Computed values

MACE-MPA-0 (machine-learned potential) gives FeNi4 (I4/m, tetragonal) an average volume per atom of 11.1 Å^3/atom.